When NiPdGe2 (P21/m, #11) (+1% biaxial strain in the (001) plane) is calculated with PET-MAD-S 1.6 (machine-learned potential), the strain energy is 1.585 meV per atom and the average in-plane stress (tensile positive) is 1.692 GPa. When ordered Ba0.5Sr0.5TiO3 (Fm-3m, #225) (-1.2% biaxial strain in the (001) plane) is calculated with MACE-MPA-0 (machine-learned potential), the strain energy is 3.900 meV per atom and the average in-plane stress (tensile positive) is -4.199 GPa. When Mg4HfTiO8 (P2221) (+2.4% biaxial strain in the (001) plane, other dimensions held) is calculated with SevenNet-0 (machine-learned potential), the strain energy is 12.28 meV per atom and the average in-plane stress (tensile positive) is 6.769 GPa. We ran PBEsol on NbW7 (P-4m2, #115) (-0.8% uniaxial strain along [100]) and found that its strain energy is 2.008 meV per atom and its uniaxial stress (+ tensile, − compressive) is -4.392 GPa. When ZnMg2O3 (P-3m1, #164) (+1.2% biaxial strain in the (0001) plane) is calculated with MACE-MPA-0 (machine-learned potential), the strain energy is 3.005 meV per atom and the average in-plane stress (tensile positive) is 3.999 GPa. When chalcopyrite GaCuSe2 (+3% biaxial strain in the (001) plane) is calculated with PBE, the strain energy is 9.073 meV per atom and the average in-plane stress (tensile positive) is 2.096 GPa. When ordered Hf0.5Ti0.5GeSi (F222, #22) (-1.2% biaxial strain in the (001) plane) is calculated with PET-OMAD-S (machine-learned potential), the strain energy is 3.780 meV per atom and the average in-plane stress (tensile positive) is -3.277 GPa. When In2GaP3 (P3m1) (+1.2% shear strain between [1-100] and [11-20]) is calculated with MACE-MPA-0 (machine-learned potential), the strain energy is 0.375 meV per atom and the shear component of the stress tensor is 0.404 GPa. We ran PET-OMat-S (machine-learned potential) on InCuSe2 (R3m, #160) (-2% uniaxial strain along [11-20]) and found that its strain energy is 1.915 meV per atom and its uniaxial stress (+ tensile, − compressive) is -1.194 GPa. We ran SevenNet-l3i5 (machine-learned potential) on Sn3SiC4 (P-43m) (-0.8% biaxial strain in the (001) plane) and found that its strain energy is 1.107 meV per atom and its average in-plane stress (tensile positive) is -1.525 GPa. We ran PET-OMat-S (machine-learned potential) on ordered Na0.5Li0.5NiO2 (C2/m, #12) (+2% biaxial strain in the (001) plane, other dimensions held) and found that its strain energy is 6.296 meV per atom and its average in-plane stress (tensile positive) is 5.085 GPa. We ran PET-OMat-S (machine-learned potential) on MoTa5C3N3 (P3m1, #156) (-1% uniaxial strain along [11-20]) and found that its strain energy is 1.456 meV per atom and its uniaxial stress (+ tensile, − compressive) is -4.463 GPa. When SnNaN (P63mc, #186) (-3% uniaxial strain along [0001], other dimensions held) is calculated with PBEsol, the strain energy is 4.830 meV per atom and the uniaxial stress (+ tensile, − compressive) is -2.917 GPa. When ordered GeSe0.75Te0.25 (Pm, #6) (-2.4% biaxial strain in the (001) plane) is calculated with rev-vdW-DF2, the strain energy is 9.020 meV per atom and the average in-plane stress (tensile positive) is -2.486 GPa. When Fe3Co2Ni (P4/mmm) (-1% biaxial strain in the (100) plane) is calculated with EAM (force field), the strain energy is 0.698 meV per atom and the average in-plane stress (tensile positive) is -0.961 GPa. When RuZrN2 (R-3m, #166) (+3.6% shear strain between [0001] and [1-100]) is calculated with PBEsol, the strain energy is 9.125 meV per atom and the shear component of the stress tensor is 7.871 GPa. When cuprostibite (Cu2Sb) (+0.75% biaxial strain in the (001) plane) is calculated with PET-OMAD-S (machine-learned potential), the strain energy is 0.659 meV per atom and the average in-plane stress (tensile positive) is 0.876 GPa. When Sn6In3PdAu2 (Cm, #8) (+1.5% biaxial strain in the (100) plane, other dimensions held) is calculated with PET-OMAD-S (machine-learned potential), the strain energy is 4.185 meV per atom and the average in-plane stress (tensile positive) is 1.742 GPa. We ran SevenNet-l3i5 (machine-learned potential) on FeNi (P-6m2, #187) (-2.4% uniaxial strain along [1-100], other dimensions held) and found that its strain energy is 4.595 meV per atom and its uniaxial stress (+ tensile, − compressive) is -5.785 GPa. When TiHfPbSrO6 (Pmmm, #47) (+3% biaxial strain in the (001) plane, other dimensions held) is calculated with PET-OMAD-S+D3(BJ) (machine-learned potential), the strain energy is 27.64 meV per atom and the average in-plane stress (tensile positive) is 10.85 GPa. We ran PBE on ordered CdSe0.75Te0.25 (P3m1, #156) (-1.2% biaxial strain in the (0001) plane) and found that its strain energy is 2.449 meV per atom and its average in-plane stress (tensile positive) is -0.895 GPa. When Sc3In2N5 (C2/m) (-0.5% uniaxial strain along [001]) is calculated with MACE-MPA-0 (machine-learned potential), the strain energy is 0.261 meV per atom and the uniaxial stress (+ tensile, − compressive) is -1.395 GPa. We ran PBEsol on C54-TiSi2 (-1.6% biaxial strain in the (010) plane) (remark: doubtful: it includes the strain energy of another functional's geometry) and found that its strain energy is 0.083 meV per atom. When ordered Mg0.4Zn0.6O (Cm, #8) (+1.2% biaxial strain in the (001) plane) is calculated with r2SCAN, the strain energy is 1.529 meV per atom and the average in-plane stress (tensile positive) is 1.745 GPa. When In4GaP2As3 (Imm2) (+2% biaxial strain in the (100) plane) is calculated with PBEsol, the strain energy is 7.788 meV per atom and the average in-plane stress (tensile positive) is 2.320 GPa. We ran Tersoff (force field) on ordered Ge0.2Si0.8 (Cm, #8) (-1% biaxial strain in the (100) plane) and found that its strain energy is 2.444 meV per atom and its average in-plane stress (tensile positive) is -1.937 GPa. We ran PBEsol on AlGaInScO6 (R3, #146) (+3% biaxial strain in the (0001) plane, other dimensions held) (remark: doubtful) and found that its strain energy is 27.25 meV per atom. We ran PBE on NiCo7Fe8 (P4/mmm, #123) (-3% biaxial strain in the (001) plane, other dimensions held) (remark: doubtful) and found that its strain energy is 29.62 meV per atom. When CoMoTi (Ima2, #46) (+2.4% biaxial strain in the (100) plane) is calculated with PET-OMat-S (machine-learned potential), the strain energy is 15.31 meV per atom and the average in-plane stress (tensile positive) is 7.073 GPa. When Ge2Bi2Te5 (R3m, #160) (+1% biaxial strain in the (0001) plane) is calculated with rev-vdW-DF2, the strain energy is 1.313 meV per atom and the average in-plane stress (tensile positive) is 0.685 GPa. When KLiH2O2 (Pm) (-3% biaxial strain in the (100) plane) is calculated with SevenNet-l3i5 (machine-learned potential), the strain energy is 3.493 meV per atom and the average in-plane stress (tensile positive) is -1.520 GPa. We ran EAM (force field) on W2Ta3 (Fmmm) (-3% uniaxial strain along [100], other dimensions held) and found that its strain energy is 16.29 meV per atom and its uniaxial stress (+ tensile, − compressive) is -10.38 GPa.